DFT results

TlBaCaY(C2O4)4·8H2O (space group C2) by r²SCAN+rVV10 => separation between the STH level and the top of the valence band 2.77 eV, self-trapping energy EST of a hole 1.22 eV
SrMgNi4 (space group No. 216) by r2SCAN => E_f 0.02 eV atom⁻¹
Zr2Ge(111) surface (space group No. 140) by r2SCAN => work function Φ 3.73 eV
CsCaAu2As2 (space group No. 164) by r2SCAN => atomic volume 27.4 A^3/atom
Co2As2O7 (space group P21/c) by r2SCAN => E_f -1.27 eV atom⁻¹
NbVPt4 (space group No. 47) by r²SCAN+rVV10 => atomic volume 15.1 A^3/atom
Y3Ru (space group Pnma), (010) surface by r2SCAN (remark: on (010), next to Y) => CH4 dissociation barrier starting from the gas-phase molecule at the r2SCAN level 0.55 eV, r2SCAN activation energy for dissociation of adsorbed CH4 0.68 eV, energy of the CH4 dissociation transition state with the r2SCAN functional 0.55 eV, r2SCAN dissociative adsorption energy of CH4 (adjacent fragments) -1.21 eV
TaO(AsO4) (space group No. 62), neutral point defect V_O by r2SCAN => change in total cell magnetization due to one vacancy 0.00 μ_B
AgBi5Se8 (space group No. 216) by r²SCAN+rVV10 => calculated density 6.81 g cm⁻³, formation energy with respect to competing phases 69 meV/atom, energy of cohesion 3.02 eV atom⁻¹
MnFe3Ga2 (space group No. 15) by r2SCAN => largest local moment 3.12 μ_B, net magnetization 1.54 T, unsigned degree of spin polarisation at EF 11 %, energy gain of the FM state over the most stable alternative spin configuration 74 meV per magnetic atom
Zr2RuPd2Pb2 (space group No. 139) by r2SCAN => shear modulus G 22 GPa, Young's modulus 59 GPa
Y3PdAu (space group No. 26) by r2SCAN => E_f -0.74 eV atom⁻¹
HgCd (space group No. 194) by r²SCAN+rVV10 => E_f 0.01 eV atom⁻¹; vs expt.: HgCd (β): formation enthalpy = -8.7 kJ/mol (298 K, relative to liquid Hg)
AgAu3Sc4O8 (space group No. 194) by G0W0 with spin-orbit coupling => calculated E_gap 3.29 eV
CaNiSb (space group No. 216) by r2SCAN => calculated density 5.61 g cm⁻³, formation energy with respect to competing phases 162 meV/atom, energy of cohesion 3.68 eV atom⁻¹, density of states at the Fermi level 0.97 per eV per atom
CuMg2AlS4(100) surface (space group No. 31) by r2SCAN => surface energy 0.63 J/m^2
tin sesquiselenide (space group No. 166) by r²SCAN+rVV10 => shear modulus G 16 GPa, Young's modulus 41 GPa
KSbF5 (space group No. 1) by r²SCAN+rVV10 => calculated density 3.75 g cm⁻³, energy of cohesion 3.91 eV atom⁻¹
Ca6SnO8 (space group No. 225) by DD-r²SCANH with spin-orbit coupling => Eg^dir − Eg (DD-r2SCANH) 0.04 eV
LiMgHf2B6 (space group No. 11) by r2SCAN => shear modulus G 66 GPa, Young's modulus 168 GPa
Ni2AuHg2ZnGa (space group No. 107) by r2SCAN => net magnetization 0.00 μ_B/atom
Ti2CO (space group R-3m) by r2SCAN => E_f -1.96 eV atom⁻¹
(NH4)6Tl3Mg8OsF27 (space group R-3) by HSE06 => calculated minimum vertical gap between the valence and conduction bands 4.05 eV, calculated band gap including spin-orbit coupling 3.21 eV, calculated density 4.33 g cm⁻³, formation energy with respect to competing phases 76 meV/atom
sodium aluminate (space group No. 8) by HSE06 => calculated minimum vertical gap between the valence and conduction bands 4.64 eV
LiHo3Se4 (space group I4/mmm) by r2SCAN => calculated density 7.45 g cm⁻³, formation energy with respect to competing phases -5 meV/atom, density of states at the Fermi level 0.31 per eV per atom
Sr2SbAs3O12 (space group No. 162) by HSE06 => net magnetization 0.00 μ_B/atom
Sr2GaAl(0001) surface (space group No. 160) by r²SCAN+rVV10 => surface energy 0.41 J/m^2
FeNi2Zn (space group No. 139) by r2SCAN => shear modulus G 79 GPa, Young's modulus 208 GPa
Mg3InN(310) surface (space group No. 221) by r2SCAN => work function Φ 3.58 eV
Pb2HfO6(310) surface (space group No. 60) by r2SCAN => surface energy 1.14 J/m^2
Y2O2(CN2) (space group P-3m1) by r²SCAN+rVV10 => net magnetization 0.00 μ_B/atom
chalcopyrite InGaAs2 by HSE06 => calculated E_gap 0.86 eV; vs expt.: Ga0.5In0.5As (alloy): band gap = 0.8 eV (polycrystal, 100 K, direct, n = 5e16 to 2.5e18 cm-3, photoconductivity)